Calculated properties

r2SCAN+rVV10 gives atomic O adsorbed on α-cristobalite SiO2(101) with 4.9 F per nm² (θ = 0.61 nm⁻²) (remark: not checked against measurements; a bond of the surface opens) an E_slab+ads − E_slab − E_ads,free of -1.08 eV and an adsorption energy using one-half the total energy of free O₂ as the zero of 1.76 eV. r²SCAN gives an O atom (bonded to 2 In, 1 Ga and 1 Zn; 3.57 Å from the defect) at interstitial H (charge +1; as a hydroxyl; nearest metals Zn at 2.4 Å, In at 2.5 Å, Ga at 2.5 Å, Ga at 2.5 Å and Zn at 2.6 Å) in amorphous In-Ga-Zn oxide (In:Ga:Zn = 2:1:2) (remark: not checked against measurements; a learned potential made the glass; without the cell's charged background, about 0.2 eV higher per unit of positive charge; with the core hole its sign may differ) an initial-state O 1s core-level binding energy shift relative to the O average in the defect-free film of 0.32 eV and a defect-induced initial-state shift in the O 1s binding energy of the same atom of 0.07 eV.